Computed values

Task: estimate the rev-vdW-DF2 result for a neutral strontium-site vacancy (site 1 of 2) in InSr2NaBr6 (R3, no. 146) (30-atom supercell, referenced to the pure elements) (remark: doubtful: it includes the strain energy of another functional's geometry).
Answer: formation energy 5.4 eV